First-principles data

BiLa<sub>2</sub>Pt<sub>2</sub> (space group P4/mbm) by r²SCAN+rVV10 -> resistivity–mean free path product along the worst axis 20.7 ×10⁻¹⁶ Ω m²
MnPt9In2 (space group P4/mmm) by r²SCAN -> resistivity–mean free path product along the worst axis 13.7 ×10⁻¹⁶ Ω m², spin polarization of the current 17 %
La2Rh3IrGa4 (space group P-4m2) by r²SCAN -> resistivity–mean free path product along the worst axis 24.6 ×10⁻¹⁶ Ω m²
AsSeTi (space group Immm) by r²SCAN -> resistivity–mean free path product along the worst axis 212 ×10⁻¹⁶ Ω m²
AlCa<sub>4</sub>Ge<sub>3</sub> (space group Pmm2) by r²SCAN -> resistivity–mean free path product along the worst axis 239 ×10⁻¹⁶ Ω m²
Mn<sub>3</sub>Pd<sub>12</sub>Si (space group P4/mmm) by r²SCAN -> resistivity–mean free path product along the worst axis 12.6 ×10⁻¹⁶ Ω m², spin polarization of the current 14 %
Co<sub>2</sub>Gd<sub>2</sub>I (space group P-6m2) by r²SCAN -> resistivity–mean free path product along the worst axis 128 ×10⁻¹⁶ Ω m²
Al<sub>5</sub>LaZn<sub>2</sub> (space group Immm) by r²SCAN -> resistivity–mean free path product along the worst axis 13.4 ×10⁻¹⁶ Ω m²
CrIr<sub>2</sub>Mo (space group Pmm2) by r²SCAN -> resistivity–mean free path product along the worst axis 22.8 ×10⁻¹⁶ Ω m²
Ca4Pd3Ag (space group Pmm2) by r²SCAN -> resistivity–mean free path product along the worst axis 25.9 ×10⁻¹⁶ Ω m²
N<sub>3</sub>Y<sub>2</sub>Zr (space group I4/mmm) by r²SCAN -> resistivity–mean free path product along the worst axis 17.9 ×10⁻¹⁶ Ω m²
CoNi<sub>5</sub>Sc<sub>6</sub> (space group Cmmm) by r²SCAN -> resistivity–mean free path product along the worst axis 26.5 ×10⁻¹⁶ Ω m²